Q: What does r2SCAN give for Ti4NbIn3 (space group P4/mmm)?
A: The crystallographic density D_x is 7.05 g/cm³, the energy above the lowest-energy combination of other phases is -11 meV per atom, the atomisation energy per atom is 4.29 eV/atom and the N(E_F) is 0.42 per eV per atom.

Q: What does r2SCAN+rVV10 give for AlCuGeSe4 (space group I-4)?
A: The crystallographic density D_x is 4.95 g/cm³, the energy above the lowest-energy combination of other phases is -13 meV per atom and the atomisation energy per atom is 3.81 eV/atom.
In experiments on AlCuGeSe4 (tetragonal), the density is 4.75 g/cm³.

Q: What does r2SCANh give for Sn4Ca23BaO32 (space group Cmmm)?
A: The crystallographic density D_x is 3.88 g/cm³ and the energy above the lowest-energy combination of other phases is 40 meV per atom.

Q: What does r2SCAN give for Nb5TaC6 (space group C2/m)?
A: The crystallographic density D_x is 8.84 g/cm³, the energy above the lowest-energy combination of other phases is 9 meV per atom, the atomisation energy per atom is 7.78 eV/atom and the N(E_F) is 0.36 per eV per atom.

Q: What does r2SCAN give for LaPtO3 (space group Pbcm)?
A: The crystallographic density D_x is 8.47 g/cm³, the energy above the lowest-energy combination of other phases is 54 meV per atom and the atomisation energy per atom is 5.81 eV/atom.

Q: What does r2SCAN give for ErBa2O3Cl (space group P4/nmm) (NM calculation)?
A: The crystallographic density D_x is 6.19 g/cm³.

Q: What does r2SCAN+rVV10 give for In3AgAs2Se2 (space group P-4m2)?
A: The crystallographic density D_x is 5.66 g/cm³, the energy above the lowest-energy combination of other phases is 11 meV per atom, the atomisation energy per atom is 3.25 eV/atom and the N(E_F) is 0.00 per eV per atom.

Task: estimate the r2SCAN result for PtOsNb6 (space group Pm-3).
Answer: crystallographic density D_x 11.39 g/cm³, energy above the lowest-energy combination of other phases -9 meV per atom, atomisation energy per atom 6.92 eV/atom and N(E_F) 0.57 per eV per atom

Task: estimate the r2SCAN result for roquesite (InCuS2) (NM calculation).
Answer: crystallographic density D_x 4.76 g/cm³ and atomisation energy per atom 3.68 eV/atom
As measured, InCuS2 (chalcopyrite, I-42d) has a density of 4.75 g/cm³.

Task: estimate the r2SCAN+U result for Ti2In3FeO10 (space group P21).
Answer: crystallographic density D_x 5.96 g/cm³ and energy above the lowest-energy combination of other phases 11 meV per atom

Task: estimate the r2SCAN result for arsenopyrite-type RuAsS.
Answer: crystallographic density D_x 7.09 g/cm³, energy above the lowest-energy combination of other phases -22 meV per atom and atomisation energy per atom 4.63 eV/atom
Measurements on it find a density of 7.08 g/cm³ (ruarsite).

Task: estimate the r2SCAN result for Al3Mn (space group I4/mmm).
Answer: crystallographic density D_x 3.90 g/cm³, energy above the lowest-energy combination of other phases 6 meV per atom and N(E_F) 0.41 per eV per atom
In the lab, Al3Mn (phase not stated) shows a density of 3.896 g/cm³ (X-ray).

Task: estimate the r2SCAN+rVV10 result for MgCd24Be7Se32 (space group P-43m).
Answer: crystallographic density D_x 5.42 g/cm³, energy above the lowest-energy combination of other phases 34 meV per atom and atomisation energy per atom 3.06 eV/atom

Q: What does r2SCAN+rVV10 give for InHg2CuS4 (space group Pmn21)?
A: The crystallographic density D_x is 6.34 g/cm³, the energy above the lowest-energy combination of other phases is 20 meV per atom and the atomisation energy per atom is 2.99 eV/atom.

Q: What does r2SCAN give for VRbO3 (space group Pbcm)?
A: The crystallographic density D_x is 3.55 g/cm³, the energy above the lowest-energy combination of other phases is -19 meV per atom and the atomisation energy per atom is 5.32 eV/atom.

Task: estimate the r2SCAN result for Pd4Mo (space group R-3m).
Answer: crystallographic density D_x 11.57 g/cm³, energy above the lowest-energy combination of other phases 68 meV per atom, atomisation energy per atom 4.42 eV/atom and N(E_F) 1.20 per eV per atom

Task: estimate the r2SCAN result for ThPb3 (space group Pm-3m).
Answer: crystallographic density D_x 12.09 g/cm³, energy above the lowest-energy combination of other phases 0 meV per atom, atomisation energy per atom 3.92 eV/atom and N(E_F) 0.76 per eV per atom
Measurements on it find a density of 12.31 g/cm³ (L12, X-ray density, X-ray powder diffraction).

Q: What does r2SCAN+rVV10 give for Pt2S3 (space group Pmmn)?
A: The crystallographic density D_x is 7.51 g/cm³, the energy above the lowest-energy combination of other phases is 235 meV per atom, the atomisation energy per atom is 4.53 eV/atom and the N(E_F) is 0.07 per eV per atom.

Task: estimate the r2SCAN result for In6PdSr2 (space group P-3m1).
Answer: crystallographic density D_x 6.80 g/cm³, energy above the lowest-energy combination of other phases 76 meV per atom, atomisation energy per atom 2.95 eV/atom and N(E_F) 0.50 per eV per atom

Q: What does r2SCAN give for CuAu-ordered GaInSb2 (space group P-4m2)?
A: The crystallographic density D_x is 5.56 g/cm³, the energy above the lowest-energy combination of other phases is 18 meV per atom, the atomisation energy per atom is 2.81 eV/atom and the N(E_F) is 0.00 per eV per atom.

Q: What does r2SCAN+rVV10 give for Sr2IrO4 (space group I41/acd)?
A: The crystallographic density D_x is 7.45 g/cm³, the energy above the lowest-energy combination of other phases is 5 meV per atom, the atomisation energy per atom is 5.52 eV/atom and the N(E_F) is 0.33 per eV per atom.

Q: What does r2SCAN give for Gd2Ni2Zn (space group P4/mbm)?
A: The crystallographic density D_x is 8.68 g/cm³, the energy above the lowest-energy combination of other phases is 51 meV per atom, the atomisation energy per atom is 4.09 eV/atom and the N(E_F) is 0.63 per eV per atom.

Task: estimate the r2SCAN+rVV10 result for HgMg3Te4 (space group I-42m).
Answer: crystallographic density D_x 4.83 g/cm³, energy above the lowest-energy combination of other phases 10 meV per atom and atomisation energy per atom 2.83 eV/atom

Task: estimate the r2SCAN result for AcNaS2 (space group R-3m).
Answer: crystallographic density D_x 4.75 g/cm³, energy above the lowest-energy combination of other phases 8 meV per atom and atomisation energy per atom 4.73 eV/atom